DFT results

Formula	Case	Functional	Remark	Result
clean Si(001)-2x1, one Sn in the nearest non-bonded like site of the top layer	reaction SiH3CH3(g) → SiH2CH3* + H* (dissociative adsorption) at the two atoms of one dimer (bare Si and bare Si), 2.36 nm² cell	transition-state theory on HSE06-D3(BJ)//r2SCAN+rVV10	r2SCAN+rVV10 missed its lab check on barriers	common logarithm of the barrier-crossing frequency per free site, in s⁻¹, from the gas at 1 Torr and 400 °C 4.0; common logarithm of the barrier-crossing frequency per free site, in s⁻¹, from the gas at 1 Torr and 600 °C 3.6; common logarithm of the barrier-crossing frequency per free site, in s⁻¹, from the gas at 1 Torr and 800 °C 3.4; common logarithm of the barrier-crossing frequency per free site, in s⁻¹, from the gas at 1 Torr and 1000 °C 3.2; log10 k_ads→TS (k in s⁻¹) at 400 °C 9.3; log10 k_ads→TS (k in s⁻¹) at 600 °C 10.0
(2×1)-reconstructed Si₀.₅Ge₀.₅(100) surface with each dimer atom terminated by one hydrogen atom	etch step (*GeH)(*Si)2SiH + H2O(g) → (*Si)2SiH(OH) + *GeH2 (H2O breaking the Si-Ge dimer bond), at the Si that starts bonded to H at 1.49, Si at 2.35, Si at 2.36 and Ge at 2.46 Å, whose 2.46 Å bond breaks, 1.22 nm² cell	transition-state theory on r2SCAN+rVV10	this method missed its lab check on barriers; one random arrangement of the alloy	log10 of the elementary-step rate per free surface site in s⁻¹ from the gas at p = 1 Torr and T = 25 °C -13.7; log10 of the elementary-step rate per free surface site in s⁻¹ from the gas at p = 1 Torr and T = 250 °C -6.6; log10 of the elementary-step rate per free surface site in s⁻¹ from the gas at p = 1 Torr and T = 600 °C -2.8; log10 of the elementary-step rate constant in s⁻¹ from the adsorbed state at T = 25 °C -7.9; log10 of the elementary-step rate constant in s⁻¹ from the adsorbed state at T = 250 °C 0.1
(111) face of germanium capped with chlorine atoms	reaction AsH3(g) + Cl* → AsH2* + HCl(g) (exchange with a surface group; the two bonds swap partners) at a surface Ge atom, 1.25 nm² cell	transition-state theory on RPBE//r2SCAN+rVV10	not checked against measurements	common logarithm of the barrier-crossing frequency per free site, in s⁻¹, from the gas at 1 Torr and 300 °C -20.1; common logarithm of the barrier-crossing frequency per free site, in s⁻¹, from the gas at 1 Torr and 400 °C -16.8; common logarithm of the barrier-crossing frequency per free site, in s⁻¹, from the gas at 1 Torr and 500 °C -14.4
α-cristobalite SiO₂(101) with an F coverage of 4.9 nm⁻²	ligand transfer F* + In(CH3)3 → CH3* + InF(CH3)2, which hands CH3 to a top Si atom (originally bonded to 3 O and 1 F), 1.63 nm² cell	transition-state theory on r2SCAN+rVV10	this method missed its lab check on barriers	log10 of the gas-surface reaction rate per open site in s⁻¹ at 1 Torr and 150 °C, gas phase as the initial state -6.1; log10 of the gas-surface reaction rate per open site in s⁻¹ at 1 Torr and 250 °C, gas phase as the initial state -5.1; log10 of the gas-surface reaction rate per open site in s⁻¹ at 1 Torr and 350 °C, gas phase as the initial state -4.4; log10 k_ads→TS (s⁻¹) at 150 °C, adsorbed state as reactant 0.6; log10 k_ads→TS (s⁻¹) at 250 °C, adsorbed state as reactant 2.6; log10 k_ads→TS (s⁻¹) at 350 °C, adsorbed state as reactant 3.9
clean strained-Si (001) surface (2×1, +3.0% in-plane strain)	reaction SiHCl3(g) → SiHCl2* + Cl* (dissociative adsorption; the two halves go to the two atoms of one dimer) at whichever two nearby dimer atoms give the lowest path (bare Si and bare Si), 2.51 nm² cell	transition-state theory on r2SCAN+rVV10	this method missed its lab check on barriers; a barrierless path may exist	common logarithm of the barrier-crossing frequency per free site, in s⁻¹, from the gas at 1 Torr and 400 °C 2.4; common logarithm of the barrier-crossing frequency per free site, in s⁻¹, from the gas at 1 Torr and 600 °C 2.1; common logarithm of the barrier-crossing frequency per free site, in s⁻¹, from the gas at 1 Torr and 800 °C 2.0; common logarithm of the barrier-crossing frequency per free site, in s⁻¹, from the gas at 1 Torr and 1000 °C 2.0; log10 k_ads→TS (k in s⁻¹) at 400 °C 11.0; log10 k_ads→TS (k in s⁻¹) at 600 °C 11.2
(0001) surface of β-Si₃N₄ covered by 6.0 NH₂ and 6.0 NH per nm²	reaction N-H* + SiI4 → N-SiI3* + HI (first ligand exchange), 1.50 nm² cell	transition-state theory on rev-vdW-DF2//r2SCAN+rVV10	r2SCAN+rVV10 missed its lab check on barriers; a lower path may exist	common logarithm of the barrier-crossing frequency per free site, in s⁻¹, from the gas at 1 Torr and 100 °C -9.4; common logarithm of the barrier-crossing frequency per free site, in s⁻¹, from the gas at 1 Torr and 200 °C -7.6; common logarithm of the barrier-crossing frequency per free site, in s⁻¹, from the gas at 1 Torr and 300 °C -6.4; common logarithm of the barrier-crossing frequency per free site, in s⁻¹, from the gas at 1 Torr and 400 °C -5.6; log10 k_ads→TS (k in s⁻¹) at 100 °C -1.9; log10 k_ads→TS (k in s⁻¹) at 200 °C 0.9
fluorinated α-Al2O3(0001), with 10.2 F per nm²	ligand transfer F* + SiCl4 → Cl* + SiFCl3, which hands Cl to a top Al atom (originally bonded to 2 O and 2 F), 1.37 nm² cell	transition-state theory on ωB97M-V//r2SCAN+rVV10	r2SCAN+rVV10 missed its lab check on barriers; the starting site has a lower form	log10 of the gas-surface reaction rate per open site in s⁻¹ at 1 Torr and 150 °C, gas phase as the initial state -1.2; log10 of the gas-surface reaction rate per open site in s⁻¹ at 1 Torr and 250 °C, gas phase as the initial state -0.8; log10 of the gas-surface reaction rate per open site in s⁻¹ at 1 Torr and 350 °C, gas phase as the initial state -0.5; log10 k_ads→TS (s⁻¹) at 150 °C, adsorbed state as reactant 5.9; log10 k_ads→TS (s⁻¹) at 250 °C, adsorbed state as reactant 7.0; log10 k_ads→TS (s⁻¹) at 350 °C, adsorbed state as reactant 7.8
hydroxylated monoclinic HfO2(001), with 7.6 bridging OH per nm²	etch step *Hf + *OH + HF(g) → *Hf-F + H2O(g) (HF turning OH into H2O), 1.06 nm² cell	transition-state theory on ωB97M-V//r2SCAN+rVV10	not checked against measurements; the barrier may be largely the molecule's release from another site; the products lie above the transition state	log10 of the gas-surface reaction rate per open site in s⁻¹ at 1 Torr and 600 °C, gas phase as the initial state 4.0; log10 k_ads→TS (s⁻¹) at 25 °C, adsorbed state as reactant 7.1; log10 k_ads→TS (s⁻¹) at 250 °C, adsorbed state as reactant 9.5; log10 k_ads→TS (s⁻¹) at 600 °C, adsorbed state as reactant 10.8